DFT results

When ScB2N3 (No. 8) is calculated with GGA-PBE, the mass density is 2.873 g/cm3, the average nearest-neighbor distance is 1.541 angstrom, the unit cell dimension a is 14.07 angstrom, the unit-cell parameter b is 2.690 angstrom, the length of lattice vector c is 7.779 angstrom and the ∠(a, c) of the conventional cell is 121.5 deg.
We ran r²SCAN on Sn8S3Se5 (C2/m) and found that its mass density is 5.714 g/cm3, its average nearest-neighbor distance is 2.943 angstrom, its unit cell dimension a is 14.53 angstrom, its unit-cell parameter b is 8.396 angstrom, its length of lattice vector c is 7.277 angstrom and its ∠(a, c) of the conventional cell is 109.4 deg.